First-principles data

Calculations on a Zn atom (neighbours O at 1.91, 1.95, 1.99 and 2.03 Å; nearest metal Ga at 2.83 Å; 2.49 Å from the defect) at an O vacancy (charge +2; the missing O was bonded to 2 Ga and 1 Zn; nearest metals Ga at 2.0 Å, Ga at 2.1 Å, Zn at 2.5 Å, Ga at 3.6 Å and Zn at 3.7 Å) in a-GaZnO (Ga:Zn = 5:1) with HSE06 ΔSCF on r²SCAN geometries (remark: not checked against measurements; a learned potential made the glass; without the cell's charged background, about 0.2 eV higher per unit of positive charge) yield a core-electron binding energy shift ΔCEBE of Zn 2p from the Zn mean in the defect-free film of 0.61 eV.